{"formula": "Pb2PH", "sg": "P3m1", "xc": "vdW-DF-cx", "lowest optical phonon at the zone centre (negative if imaginary) [cm⁻¹]": 41.21}
{"formula": "D019 Ti3Ga", "case": "[11-20] axis strained uniaxially by +0.75%", "xc": "DFT-PBEsol", "lowest optical phonon at the zone centre (negative if imaginary) [cm⁻¹]": 131.4}
{"formula": "Y2Ga3N5", "sg": "R-3m", "xc": "MACE-MPA-0 (machine-learned potential)", "lowest optical phonon at the zone centre (negative if imaginary) [cm⁻¹]": -183.8}
{"formula": "Sc2InAlO6", "sg": "R3", "xc": "MACE-MPA-0+D3(BJ) (machine-learned potential)", "lowest optical phonon at the zone centre (negative if imaginary) [cm⁻¹]": 168.1}
{"formula": "Al8Se7S", "sg": "P3m1", "xc": "PET-MAD-S 1.6+D3(BJ) (machine-learned potential)", "lowest optical phonon at the zone centre (negative if imaginary) [cm⁻¹]": 17.28}
{"formula": "InAlAsSb", "sg": "P3m1", "case": "+1% uniaxial strain along [11-20]", "xc": "DFT-PBEsol", "lowest optical phonon at the zone centre (negative if imaginary) [cm⁻¹]": 26.87}
{"formula": "Zn4S2SeTe", "sg": "R3m", "xc": "PET-OMAD-S (machine-learned potential)", "lowest optical phonon at the zone centre (negative if imaginary) [cm⁻¹]": 38.42}
{"formula": "PdCoPt3Ni3", "sg": "P-4m2", "xc": "SevenNet-l3i5 (machine-learned potential)", "lowest optical phonon at the zone centre (negative if imaginary) [cm⁻¹]": 90.54}
{"formula": "YAlO3", "sg": "R-3c", "xc": "DFT-PBE", "lowest optical phonon at the zone centre (negative if imaginary) [cm⁻¹]": 25.56}
{"formula": "MgCdZn2Se4", "sg": "Pm", "xc": "PET-MAD-S 1.6+D3(BJ) (machine-learned potential)", "lowest optical phonon at the zone centre (negative if imaginary) [cm⁻¹]": 39.73}
{"formula": "Sc2O3", "sg": "R-3c", "case": "under 6 GPa pressure", "experimental value": "Sc2O3 (Ia-3) at ambient pressure: electronic permittivity 4 (square of refractive index); Sc2O3 (cubic, Ia-3) at ambient pressure: refractive index 1.9943 (at 589 nm)", "xc": "DFT-PBEsol", "lowest optical phonon at the zone centre (negative if imaginary) [cm⁻¹]": 215.0, "mean electronic relative permittivity": 4.832, "long-wavelength refractive index (mean over directions)": 2.198, "birefringence (extraordinary less ordinary index)": -0.090}
{"formula": "B20 CoGe", "case": "under 10 GPa pressure", "xc": "SevenNet-0 (machine-learned potential)", "lowest optical phonon at the zone centre (negative if imaginary) [cm⁻¹]": 114.6}
{"formula": "AlBNP", "sg": "P3m1", "case": "-3% equibiaxial strain in (0001), other strain components zero", "xc": "DFT-PBEsol", "lowest optical phonon at the zone centre (negative if imaginary) [cm⁻¹]": 176.0, "mean electronic relative permittivity": 7.559, "long-wavelength refractive index (mean over directions)": 2.749}
{"formula": "chalcopyrite BeSiN2", "sg": "I-42d", "case": "+1.2% uniaxial strain along [001]", "xc": "DFT-PBE", "lowest optical phonon at the zone centre (negative if imaginary) [cm⁻¹]": 433.2, "mean electronic relative permittivity": 4.587, "long-wavelength refractive index (mean over directions)": 2.142, "birefringence (extraordinary less ordinary index)": 0.016}
{"formula": "Sn5GeSi2", "sg": "Cm", "xc": "PET-OMat-S (machine-learned potential)", "lowest optical phonon at the zone centre (negative if imaginary) [cm⁻¹]": 36.80}
{"formula": "Al3As2Sb", "sg": "I-4m2", "xc": "DFT-PBEsol", "lowest optical phonon at the zone centre (negative if imaginary) [cm⁻¹]": 67.27}